PBEsol predicts that InS (space group P63/mmc) (remark: doubtful) has an average Fermi velocity of 7.425 10⁵ m/s. PBEsol predicts that NiAg (space group R-3m) (+1.5% uniaxial strain along [0001], other dimensions held) has an average Fermi velocity of 3.049 10⁵ m/s, a total energy per atom referenced to zero strain of 2.361 meV atom⁻¹ and a σ_uniaxial (tensile > 0) of 3.821 GPa. PBEsol+SOC gives TiWN2 (space group P-6m2) (-1% biaxial strain in the (0001) plane) an average Fermi velocity of 2.324 10⁵ m/s. r2SCAN gives Ru₂TaTi (space group P4/mmm) (+4.5% shear, axes [110] and [001]) an average Fermi velocity of 3.483 10⁵ m/s, a total energy per atom referenced to zero strain of 9.193 meV atom⁻¹ and a shearing stress (τ) of 4.339 GPa. PBEsol gives awaruite (FeNi₃) ((110)-plane biaxial strain: +1.6%) (remark: doubtful) an average Fermi velocity of 3.127 10⁵ m/s. r²SCAN+rVV10 predicts that CoPd (space group Pm3̄m) (keeping the CoFe lattice) (remark: doubtful) has an average Fermi velocity of 4.347 10⁵ m/s. r2SCAN predicts that hexagonal close-packed platinum has an average Fermi velocity of 4.253 10⁵ m/s. PBE+D2 gives full-Heusler Co₂MnSi an average Fermi velocity of 5.418 10⁵ m/s and a max. atomic spin moment ms of 2.866 μB. As measured, it has an ordered moment of 3.57 μB (Heusler, for Mn). PW91 predicts that IrPd (space group R3̄m) ((0001)-plane biaxial strain: +1.2%) has an average Fermi velocity of 4.135 10⁵ m/s. revPBE gives Mg₂PdZn (space group P4/mmm) (+1% axial strain in the [001] direction) (remark: doubtful) an average Fermi velocity of 9.536 10⁵ m/s. PBEsol+D3+SOC gives SbSe3 (space group P4/mmm) (remark: doubtful) an average Fermi velocity of 10.35 10⁵ m/s. LDA predicts that AlSb (aluminum antimonide) (space group Pm3̄m) (remark: doubtful) has an average Fermi velocity of 13.20 10⁵ m/s. LDA predicts that Hg (mercury) (space group P6/mmm) (-0.8% axial strain in the [0001] direction) has an average Fermi velocity of 10.37 10⁵ m/s. LDA predicts that LiOSV (space group P3m1) has an average Fermi velocity of 2.488 10⁵ m/s. SCAN gives TaHfN2 (space group P4/mmm) an average Fermi velocity of 10.55 10⁵ m/s. PBE gives TiCo2Hg (space group Fm-3m) (on the lattice of TiCo2Sn) an average Fermi velocity of 2.706 10⁵ m/s, a G_Hill of 45.54 GPa, an E_Hill of 124.7 GPa, a single-crystal elastic constant C11 of 194.4 GPa, a single-crystal elastic constant C12 of 141.2 GPa and a single-crystal elastic constant C44 of 65.23 GPa. LDA predicts that ZrBr (zirconium monobromide) (space group R3̄m) ((0001)-plane biaxial strain: +2.4%) has an average Fermi velocity of 1.625 10⁵ m/s. r2SCAN gives ZrN (zirconium nitride) (space group P6₃/mmc) (remark: doubtful) an average Fermi velocity of 4.667 10⁵ m/s. PBEsol predicts that CdSb₂Si (space group P4/mmm) (remark: doubtful) has an average Fermi velocity of 9.335 10⁵ m/s. PBEsol gives α-manganese telluride ((0001)-plane biaxial strain: -1%) an average Fermi velocity of 3.123 10⁵ m/s and a max. atomic spin moment ms of 3.996 μB. As measured, unstrained MnTe (NiAs type, P63/mmc) has an ordered moment of 5 μB (for Mn). rSCAN gives ordered Mg₀.₅Zn₀.₅Te (space group R3̄m) an average Fermi velocity of 4.186 10⁵ m/s. LDA predicts that In₃Lu (space group Pm3̄m) ((001) plane strained biaxially by -3.6%, remaining dimensions unchanged) (remark: doubtful) has an average Fermi velocity of 6.853 10⁵ m/s. TPSS gives ClKPTi (space group R3m) an average Fermi velocity of 0.863 10⁵ m/s and a max. atomic spin moment ms of 0.769 μB. revTPSS predicts that Au₂CuPd (space group P3m1) (at a pressure of 8 GPa) (remark: doubtful) has an average Fermi velocity of 7.958 10⁵ m/s. PBEsol predicts that Pb₃Sb (space group Pmmm) (remark: doubtful) has an average Fermi velocity of 7.586 10⁵ m/s. PBE predicts that NiAg3 (space group Pm-3m) has an average Fermi velocity of 4.548 10⁵ m/s. PBE+SOC gives HfMoN2 (space group P-3m1) an average Fermi velocity of 3.538 10⁵ m/s. PBEsol predicts that hcp palladium ((101̄0)-plane biaxial strain: -2%) (remark: doubtful) has an average Fermi velocity of 2.491 10⁵ m/s. PBEsol gives GdScTe2 (space group R-3m) (+1.6% uniaxial strain along [1-100], other dimensions held) an average Fermi velocity of 2.855 10⁵ m/s, a max. atomic spin moment ms of 6.670 μB, a total energy per atom referenced to zero strain of 1.988 meV atom⁻¹ and a σ_uniaxial (tensile > 0) of 1.549 GPa. WC predicts that FeCoAgPb (space group F-43m) (on the lattice of FeCoCuPb) has an average Fermi velocity of 4.285 10⁵ m/s and a max. atomic spin moment ms of 2.926 μB. PBE+D4 gives CdIn₂ (space group I4/mmm) (remark: doubtful) an average Fermi velocity of 12.45 10⁵ m/s. RPBE gives AlBaPt (space group P6̄m2) (remark: doubtful) an average Fermi velocity of 3.707 10⁵ m/s.